Calculated properties

- SiH3SiH2SiH2 on Si-terminated Mo3Si(110) with 7.4 Br atoms per nm² preadsorbed, 1.35 nm² cell: rev-vdW-DF2 (remark: this method missed its lab check on clean surfaces) formation energy (against SiH4(g) and H2(g)) 0.14 eV